Relaxed structures from a DFT study of 4H-SiC (P63mc) with Bi on 1.56% of the C sites (7.6×10²⁰ cm⁻³); periodic array of neutral dopants, site beside 4 Si (hexagonal), at the undoped r2SCAN lattice

They can include metastable forms, forms that only their symmetry keeps from distorting, and reference structures, such as a clean host or a free molecule. Many lattices were held, and may come from another functional.

A doped cell (1 Bi, 63 C and 64 Si atoms), relaxed in r2SCAN on the undoped crystal's lattice:
128
Lattice="0 0 10.0772 12.3113 0 0 -6.1556 10.6619 0" pbc="T T T"
Si 3.092 0.003 0.007
Si 6.142 0.003 0.007
Si -1.539 2.668 0.001
Si 1.549 2.676 0.007
Si 4.617 2.665 0.003
Si 7.685 2.676 0.007
Si -3.078 5.331 0.002
Si 0 5.331 0.002
Si 3.074 5.317 0.007
Si 6.16 5.317 0.007
Si -4.615 7.995 0.001
Si -1.539 7.996 0.002
Si 1.537 7.995 0.001
C 0.052 0.03 1.794
C 9.181 0.03 1.794
C 4.617 7.936 1.794
C 3.087 0.003 1.889
C 6.147 0.003 1.889
C -1.539 2.664 1.896
C 1.546 2.672 1.889
C 4.617 2.665 1.888
C 7.687 2.672 1.889
C -3.078 5.331 1.891
C 0 5.331 1.891
C 3.076 5.321 1.889
C 6.157 5.321 1.889
C -4.618 7.997 1.896
C -1.539 7.996 1.891
C 1.54 7.997 1.896
Si 4.617 9.773 2.069
Si 0.013 1.786 2.507
Si 3.083 1.78 2.521
Si 6.151 1.78 2.521
Si 9.22 1.786 2.507
Si -1.539 4.445 2.524
Si 1.538 4.443 2.522
Si 4.617 4.437 2.521
Si 7.696 4.443 2.522
Si -3.076 7.107 2.524
Si -0.002 7.107 2.524
Si 3.077 7.092 2.507
Si 6.157 7.092 2.507
Si -4.602 9.78 2.507
Si -1.539 9.772 2.522
Si 1.524 9.78 2.507
C 3.087 1.782 4.416
C 6.146 1.782 4.416
C 0.047 1.861 4.409
C 9.186 1.861 4.409
C -1.539 4.448 4.415
C 1.532 4.447 4.412
C 4.617 4.432 4.416
C 7.702 4.447 4.412
C 3.029 7.025 4.409
C 6.205 7.025 4.409
C -3.073 7.105 4.415
C -0.004 7.105 4.415
C -4.52 9.772 4.409
C -1.539 9.765 4.412
C 1.443 9.772 4.409
Bi 4.617 9.773 4.425
Si 3.131 0.004 5.043
Si 6.103 0.004 5.043
Si -1.539 2.68 5.041
Si 1.569 2.709 5.043
Si 4.617 2.665 5.044
Si 7.665 2.709 5.043
Si -3.074 5.333 5.043
Si -0.004 5.333 5.043
Si 3.055 5.283 5.043
Si 6.179 5.283 5.043
Si -4.604 7.989 5.041
Si -1.539 7.992 5.043
Si 1.526 7.989 5.041
Si 0.381 0.22 5.201
Si 8.853 0.22 5.201
Si 4.617 7.557 5.201
C 3.092 0.001 6.93
C 6.141 0.001 6.93
C -1.539 2.67 6.924
C 1.547 2.678 6.93
C 4.617 2.665 6.934
C 7.687 2.678 6.93
C -3.077 5.331 6.929
C -0.001 5.331 6.929
C 3.071 5.318 6.93
C 6.162 5.318 6.93
C -4.613 7.994 6.924
C -1.539 7.996 6.929
C 1.535 7.994 6.924
C 0.052 0.03 7.019
C 9.181 0.03 7.019
C 4.617 7.936 7.019
Si 1.59 0.918 7.595
Si 4.617 0.889 7.569
Si 7.644 0.918 7.595
Si 10.772 0.904 7.563
Si 0.006 3.558 7.561
Si 3.078 3.554 7.569
Si 6.156 3.554 7.569
Si 9.228 3.558 7.561
Si -1.539 6.219 7.557
Si 1.538 6.212 7.561
Si 4.617 6.161 7.595
Si 7.696 6.212 7.561
Si -3.071 8.888 7.561
Si -0.007 8.888 7.561
Si 3.065 8.877 7.563
Si 6.169 8.877 7.563
C 10.772 0.896 9.444
C 3.071 8.881 9.444
C 6.162 8.881 9.444
C 1.582 0.914 9.455
C 4.617 0.892 9.457
C 7.651 0.914 9.455
C 0.002 3.553 9.457
C 3.081 3.552 9.457
C 6.153 3.552 9.457
C 9.232 3.553 9.457
C -1.539 6.219 9.454
C 1.541 6.218 9.457
C 4.617 6.169 9.455
C 7.693 6.218 9.457
C -3.078 8.887 9.457
C 0 8.887 9.457
Si 0.041 0.024 10.009
Si 9.193 0.024 10.009
Si 4.617 7.949 10.009

A doped cell (1 Bi, 63 C and 64 Si atoms), relaxed in r2SCAN on the undoped crystal's lattice:
128
Lattice="0 0 10.0772 12.3113 0 0 -6.1556 10.6619 0" pbc="T T T"
Si 6.156 0.002 0
Si 4.618 2.666 0.008
Si 7.694 2.666 0.008
Si 0 5.338 0.003
Si 3.08 5.33 0
Si 6.156 5.33 0.008
Si 9.232 5.33 0
Si -1.532 7.993 0.003
Si 1.532 7.993 0.003
Bi 0 0 1.838
C 3.174 0.007 1.885
C 6.156 0.008 1.883
C 9.138 0.007 1.885
C 1.593 2.745 1.885
C 4.622 2.669 1.894
C 7.689 2.669 1.894
C 10.718 2.745 1.885
C 0 5.339 1.889
C 3.084 5.327 1.883
C 6.156 5.324 1.894
C 9.227 5.327 1.883
C 4.575 7.91 1.885
C 7.736 7.91 1.885
C -1.532 7.993 1.889
C 1.532 7.993 1.889
Si 3.092 1.785 2.527
Si 6.156 1.782 2.523
Si 9.219 1.785 2.527
Si 4.621 4.44 2.523
Si 7.69 4.44 2.523
Si -1.564 4.488 2.517
Si 1.564 4.488 2.517
Si -3.051 7.064 2.517
Si 0 7.108 2.515
Si 3.051 7.064 2.517
Si 6.156 7.092 2.527
Si -1.487 9.772 2.517
Si 1.487 9.772 2.517
Si 0 2.204 2.669
Si -4.247 9.56 2.669
Si 4.247 9.56 2.669
C 3.075 1.775 4.423
C 6.156 1.776 4.418
C 9.236 1.775 4.423
C 4.616 4.443 4.418
C 7.695 4.443 4.418
C -1.543 4.457 4.411
C 1.543 4.457 4.411
C -3.067 7.097 4.411
C 0 7.108 4.411
C 3.067 7.097 4.411
C 6.156 7.111 4.423
C -1.524 9.77 4.411
C 1.524 9.77 4.411
C 0 1.839 4.496
C -4.563 9.742 4.496
C 4.563 9.742 4.496
Si 0 0 5.02
Si 6.156 0.002 5.046
Si 4.619 2.667 5.042
Si 7.692 2.667 5.042
Si 0 5.337 5.039
Si 3.079 5.33 5.046
Si 6.156 5.328 5.042
Si 9.232 5.33 5.046
Si -1.533 7.993 5.039
Si 1.533 7.993 5.039
Si 3.116 0 5.064
Si 9.195 0 5.064
Si -1.558 2.699 5.064
Si 1.558 2.699 5.064
Si -4.598 7.963 5.064
Si 4.598 7.963 5.064
C 0 0 6.929
C 6.156 0.001 6.931
C -1.552 2.694 6.926
C 1.552 2.694 6.926
C 4.62 2.667 6.93
C 7.692 2.667 6.93
C -3.078 5.331 6.931
C 0 5.334 6.927
C 3.078 5.331 6.931
C 6.156 5.328 6.93
C -4.599 7.971 6.926
C -1.537 7.995 6.927
C 1.537 7.995 6.927
C 4.599 7.971 6.926
C -3.047 10.659 6.926
C 3.047 10.659 6.926
Si 1.59 0.918 7.493
Si 10.722 0.918 7.493
Si 6.156 8.826 7.493
Si 4.63 0.894 7.567
Si 7.681 0.894 7.567
Si 0 3.561 7.558
Si 3.089 3.562 7.567
Si 6.156 3.554 7.564
Si 9.222 3.562 7.567
Si -1.54 6.219 7.56
Si 1.54 6.219 7.56
Si 4.615 6.205 7.567
Si 7.696 6.205 7.567
Si -3.071 8.881 7.558
Si 0 8.886 7.56
Si 3.071 8.881 7.558
C 1.595 0.921 9.357
C 10.717 0.921 9.357
C 6.156 8.82 9.357
C 4.625 0.893 9.455
C 7.686 0.893 9.455
C 0 3.556 9.454
C 3.085 3.559 9.455
C 6.156 3.554 9.458
C 9.226 3.559 9.455
C -1.541 6.218 9.454
C 1.541 6.218 9.454
C 4.616 6.21 9.455
C 7.695 6.21 9.455
C -3.076 8.884 9.454
C 0 8.887 9.454
C 3.076 8.884 9.454
Si 0 0 9.561
Si 3.094 0.001 10.067
Si 9.218 0.001 10.067
Si -1.547 2.679 10.067
Si 1.547 2.679 10.067
Si -4.609 7.982 10.067
Si 4.609 7.982 10.067
